Computed values

Formula & Space group & Case & Functional & Result \\
\hline
Sc4Ga2N & I4/mmm & on the lattice of Y4Ga2N & DFT (LDA) & density of states within about 0.2 eV of the Fermi level 0.685 states/eV per atom \\
Ca2Cu2Ge2C & C2/m & - & DFT-r2SCAN & density of states within about 0.2 eV of the Fermi level 0.436 states/eV per atom \\
Sn2Hf2O & #123 & - & BEEF-vdW & density of states within about 0.2 eV of the Fermi level 0.437 states/eV per atom \\
RuZr2 & #164 & - & rev-vdW-DF2 & density of states within about 0.2 eV of the Fermi level 1.164 states/eV per atom \\
TiSiCSn & #160 & - & AM05 & density of states within about 0.2 eV of the Fermi level 0.891 states/eV per atom; mean Fermi velocity 1.989 10⁵ m/s; spin polarisation near the Fermi level 4.86 %; largest spin moment on one atom 0.291 μB \\
Ge2MnSe4 & R-3m & - & DFT-HSE06 & density of states within about 0.2 eV of the Fermi level 0.269 states/eV per atom; spin polarisation near the Fermi level 31.53 %; largest spin moment on one atom 4.221 μB \\
PtMg2 & #15 & - & DFT-PBEsol & density of states within about 0.2 eV of the Fermi level 0.295 states/eV per atom; Drude plasma energy (mean over directions) 5.344 eV; resistivity times mean free path, ρλ (mean over directions) 14.29 10⁻¹⁶ Ω m² \\
T′-phase CuLa2O4 & - & (001)-plane biaxial strain: +2%, cell clamped out of plane & DFT-HSE06 & density of states within about 0.2 eV of the Fermi level 0.089 states/eV per atom \\